Simulation summary

At the HSE06 + spin-orbit coupling level, n-type conduction in calcium magnesium arsenide Ca2MgAs2 (Cmc2_1) shows a Seebeck coefficient S at T = 300 K and doping concentration 1e+18 cm⁻³ of -401 uV/K, a Seebeck coefficient S at T = 300 K and doping concentration 1e+19 cm⁻³ of -211 uV/K, a Seebeck coefficient S at T = 300 K and doping concentration 1e+20 cm⁻³ of -67 uV/K and a Seebeck coefficient S at T = 300 K and doping concentration 1e+21 cm⁻³ of -31 uV/K.